Calculated properties

* cubic KNaTlBi [F-43m, #216]: r2SCAN+rVV10 volume 31.3 Å³/atom
* trigonal Y7In2CN4 [P-3m1, #164], (10-12) slab: DFT-r2SCAN work function 2.87 eV
* Rh3Sn2Bi [P6/mmm], (20-21) surface: DFT-r2SCAN (remark: perhaps lowered by a distortion) surface energy 1.10 J/m2
* Ge5AsTe4 [I4/mmm]: r2SCAN+rVV10 shear modulus 23 GPa, Young's modulus 59 GPa
* rhombohedral NaMgBr3 [R-3, #148]: r2SCAN+rVV10 volume 26.8 Å³/atom
* rhombohedral Ti2Co3Sn2 [R3m, #160]: DFT-r2SCAN volume 15.2 Å³/atom
* monoclinic Ca2YC6 [C2/m, #12]: DFT-r2SCAN volume 15.2 Å³/atom
* Hf4V2O13 [Ima2]: r2SCAN+U formation energy -3.18 eV/atom
* YAsO4 [I41/a], temperature: 300: Boltzmann equation in PET-MAD, on a structure that the potential relaxed and DFT didn't mean lattice thermal conductivity at 300 K by the Boltzmann equation in a learned potential 11.67 W/(m K), lattice thermal conductivity in its best direction at 300 K by the Boltzmann equation in a learned potential 13.50 W/(m K), lattice thermal conductivity in its worst direction at 300 K by the Boltzmann equation in a learned potential 8.00 W/(m K), ratio of the best direction's lattice thermal conductivity to the worst's at 300 K by the Boltzmann equation in a learned potential 1.69, mean lattice thermal conductivity with one isotope of each element at 300 K by the Boltzmann equation in a learned potential 11.68 W/(m K), mean width of the phonons, as a share of their frequency, at 300 K by the Boltzmann equation in a learned potential 1.09 %
* tetragonal ThB4 [P4/mbm, #127], element: Th: r2SCAN, harmonic lowest optical phonon at Γ (negative if imaginary) by r2SCAN 96 cm⁻¹, highest phonon at Γ without the LO shift by r2SCAN 1117 cm⁻¹, lowest phonon among the waves that double the cell (negative if imaginary) by r2SCAN 82 cm⁻¹, most imaginary phonon (negative, or 0 if there is none) by r2SCAN 0 cm⁻¹, top of the phonon spectrum by r2SCAN 1117 cm⁻¹, mean phonon frequency by r2SCAN 521 cm⁻¹
* Zn2Ni2PdPtO8 [P2221]: r2SCAN+U magnetic moment 0.00 μB/atom
* rhombohedral Ca3WO6 [R-3, #148]: r2SCAN+U bulk modulus 118 GPa
* tetragonal Cs4ZnSnBi2Te2 [P-4m2, #115]: DFT-HSE06 magnetic moment 0.00 μB/atom
* SrLa3Sb4Te4 [P4mm]: r2SCAN+rVV10 formation energy -1.37 eV/atom
* orthorhombic FeNi2Pt [Cmcm, #63]: DFT-r2SCAN density 12.53 g/cm³, energy above competing phases 19 meV/atom, cohesive energy 5.14 eV/atom, states at Fermi level 0.63 per eV per atom
* cubic PdSnS [P213, #198], temperature: 300: r2SCAN+rVV10 lattice thermal conductivity in its best direction at 300 K by the Boltzmann equation in r2SCAN 14.29 W/(m K), mean lattice thermal conductivity with one isotope of each element at 300 K by the Boltzmann equation in r2SCAN 14.81 W/(m K), share of the heat-carrying phonons' scattering that is by four-phonon collisions at 300 K by the Boltzmann equation in r2SCAN 5.0 %, free path beyond which half of the heat is carried at 300 K by the Boltzmann equation in r2SCAN 171.5 nm, lattice thermal conductivity along a at 300 K by the Boltzmann equation in r2SCAN 14.29 W/(m K), lattice thermal conductivity along b at 300 K by the Boltzmann equation in r2SCAN 14.29 W/(m K)